When the 180° wall between polar domains on the (31-40) plane of wurtzite ZnO (IDB* structure, kink-kink separation 3.5 cells, kink-mediated wall motion using the existing kinks, ε_biax = +3% (⊥ polar axis)) is calculated with HSE06 on r²SCAN+rVV10 geometries (remark: not checked against measurements; small changes of the gap are unreliable), the computed band gap (of a single domain, on the supercell's k-mesh) is 2.5 eV, the computed band gap (with the walls, on the supercell's k-mesh) is 2.5 eV, the valence band edge relative to a single domain's is 0.02 eV and the conduction band edge relative to a single domain's is 0.01 eV. When Si-substituted Pca2₁ Hf0.5Zr0.5O2, 6.25% of cation sites (no applied stress, one SQS realization with cell contents Hf15Zr15Si2O64) is calculated with r²SCAN+rVV10 (remark: not checked against measurements), the computed band gap (counting any defect levels) is 4.5 eV.